Simulation summary

Crystal & Case & Functional & Remark & Result \\
\hline
Ge + Ag system (two neutral atoms in free space) & lowest-energy state found, with respect to the isolated atoms & scalar-relativistic r2SCAN & not checked against measurements & pair interaction energy at an interatomic distance of 2.2 Å -1.653 eV \\
Mg + Br system (two neutral atoms in free space) & lowest-energy state found, with respect to the isolated atoms & scalar-relativistic ωB97M-V & not checked against measurements & pair interaction energy at an interatomic distance of 0.2 Å 8041.0 eV; pair interaction energy at an interatomic distance of 0.25 Å 5049.1 eV; pair interaction energy at an interatomic distance of 0.3 Å 3304.3 eV; pair interaction energy at an interatomic distance of 0.35 Å 2243.3 eV; pair interaction energy at an interatomic distance of 0.4 Å 1581.2 eV; pair interaction energy at an interatomic distance of 0.45 Å 1155.0 eV \\
He + Rh system (two neutral atoms in free space) & lowest-energy state found, with respect to the isolated atoms & scalar-relativistic PBE0 & not checked against measurements & pair interaction energy at an interatomic distance of 0.7 Å 65.56 eV; pair interaction energy at an interatomic distance of 0.8 Å 39.19 eV; pair interaction energy at an interatomic distance of 0.9 Å 23.65 eV; pair interaction energy at an interatomic distance of 1 Å 14.23 eV; pair interaction energy at an interatomic distance of 1.1 Å 8.494 eV; pair interaction energy at an interatomic distance of 1.2 Å 5.029 eV \\
Ne + Br system (two neutral atoms in free space) & lowest-energy state found, with respect to the isolated atoms & scalar-relativistic MP2 & not checked against measurements & pair interaction energy at an interatomic distance of 0.15 Å 11564.1 eV; pair interaction energy at an interatomic distance of 0.2 Å 6734.2 eV; pair interaction energy at an interatomic distance of 0.25 Å 4286.4 eV; pair interaction energy at an interatomic distance of 0.3 Å 2816.1 eV; pair interaction energy at an interatomic distance of 0.35 Å 1914.1 eV; pair interaction energy at an interatomic distance of 0.4 Å 1343.5 eV \\
Ne + P system (two neutral atoms in free space) & lowest-energy state found, with respect to the isolated atoms & scalar-relativistic MP2 & not checked against measurements & pair interaction energy at an interatomic distance of 0.35 Å 997.3 eV; pair interaction energy at an interatomic distance of 0.4 Å 719.4 eV; pair interaction energy at an interatomic distance of 0.45 Å 540.4 eV; pair interaction energy at an interatomic distance of 0.5 Å 421.1 eV; pair interaction energy at an interatomic distance of 0.6 Å 261.3 eV; pair interaction energy at an interatomic distance of 0.7 Å 150.1 eV \\
Ga + Rh system (two neutral atoms in free space) & lowest-energy state found, with respect to the isolated atoms & scalar-relativistic MP2 & not checked against measurements & pair interaction energy at an interatomic distance of 1.4 Å 18.83 eV \\
an isolated pair of neutral Cl and As atoms & lowest electronic state found, relative to the separate atoms & scalar-relativistic r2SCAN & not checked against measurements & pair interaction energy at an interatomic distance of 1.8 Å -1.638 eV; pair interaction energy at an interatomic distance of 2 Å -3.110 eV \\
Li + Cd system (two neutral atoms in free space) & lowest-energy state found, with respect to the isolated atoms & scalar-relativistic ωB97M-V & not checked against measurements & pair interaction energy at an interatomic distance of 2.4 Å 0.078 eV; pair interaction energy at an interatomic distance of 2.6 Å -0.097 eV \\
an isolated pair of neutral C and Cs atoms & lowest electronic state found, relative to the separate atoms & scalar-relativistic CCSD(T) & not checked against measurements & pair interaction energy at an interatomic distance of 1.6 Å 4.490 eV; pair interaction energy at an interatomic distance of 1.8 Å 1.518 eV; pair interaction energy at an interatomic distance of 2 Å 0.065 eV; pair interaction energy at an interatomic distance of 2.2 Å -1.175 eV \\
an isolated pair of neutral Mg and Ni atoms & lowest electronic state found, relative to the separate atoms & scalar-relativistic MP2 & not checked against measurements & pair interaction energy at an interatomic distance of 0.45 Å 903.5 eV; pair interaction energy at an interatomic distance of 0.5 Å 663.3 eV; pair interaction energy at an interatomic distance of 0.6 Å 381.2 eV; pair interaction energy at an interatomic distance of 0.7 Å 232.1 eV; pair interaction energy at an interatomic distance of 0.8 Å 141.7 eV; pair interaction energy at an interatomic distance of 0.9 Å 84.93 eV \\
Zn + Zr system (two neutral atoms in free space) & lowest-energy state found, with respect to the isolated atoms & scalar-relativistic CCSD(T) & not checked against measurements & pair interaction energy at an interatomic distance of 0.9 Å 202.6 eV; pair interaction energy at an interatomic distance of 1 Å 128.9 eV; pair interaction energy at an interatomic distance of 1.1 Å 83.83 eV; pair interaction energy at an interatomic distance of 1.2 Å 55.28 eV; pair interaction energy at an interatomic distance of 1.3 Å 37.00 eV; pair interaction energy at an interatomic distance of 1.4 Å 24.94 eV \\
Ta + Ir system (two neutral atoms in free space) & lowest-energy state found, with respect to the isolated atoms & scalar-relativistic PBE0 & not checked against measurements; lacks spin-orbit coupling, which matters here & pair interaction energy at an interatomic distance of 1.8 Å -2.308 eV; pair interaction energy at an interatomic distance of 2 Å -5.034 eV \\
an isolated pair of neutral Na and La atoms & lowest electronic state found, relative to the separate atoms & scalar-relativistic Hartree-Fock & not checked against measurements & pair interaction energy at an interatomic distance of 0.5 Å 1156.8 eV; pair interaction energy at an interatomic distance of 0.6 Å 685.0 eV; pair interaction energy at an interatomic distance of 0.7 Å 418.2 eV; pair interaction energy at an interatomic distance of 0.8 Å 257.1 eV; pair interaction energy at an interatomic distance of 0.9 Å 163.5 eV; pair interaction energy at an interatomic distance of 1 Å 109.0 eV \\
an isolated pair of neutral Ge and La atoms & lowest electronic state found, relative to the separate atoms & scalar-relativistic MP2 & not checked against measurements & pair interaction energy at an interatomic distance of 0.4 Å 4937.9 eV; pair interaction energy at an interatomic distance of 0.45 Å 3466.4 eV; pair interaction energy at an interatomic distance of 0.5 Å 2516.6 eV; pair interaction energy at an interatomic distance of 0.6 Å 1424.6 eV; pair interaction energy at an interatomic distance of 0.7 Å 849.6 eV; pair interaction energy at an interatomic distance of 0.9 Å 315.0 eV \\
Cl + K system (two neutral atoms in free space) & lowest-energy state found, with respect to the isolated atoms & scalar-relativistic MP2 & not checked against measurements & pair interaction energy at an interatomic distance of 0.45 Å 1019.0 eV; pair interaction energy at an interatomic distance of 0.5 Å 769.7 eV; pair interaction energy at an interatomic distance of 0.6 Å 472.9 eV; pair interaction energy at an interatomic distance of 0.7 Å 312.8 eV; pair interaction energy at an interatomic distance of 0.8 Å 207.3 eV; pair interaction energy at an interatomic distance of 0.9 Å 134.8 eV \\
Ta + Au system (two neutral atoms in free space) & lowest-energy state found, with respect to the isolated atoms & scalar-relativistic PBE0 & not checked against measurements; lacks spin-orbit coupling, which matters here & pair interaction energy at an interatomic distance of 1.1 Å 187.9 eV; pair interaction energy at an interatomic distance of 1.2 Å 117.6 eV; pair interaction energy at an interatomic distance of 1.3 Å 73.81 eV; pair interaction energy at an interatomic distance of 1.4 Å 46.34 eV; pair interaction energy at an interatomic distance of 1.5 Å 28.91 eV; pair interaction energy at an interatomic distance of 1.6 Å 17.72 eV \\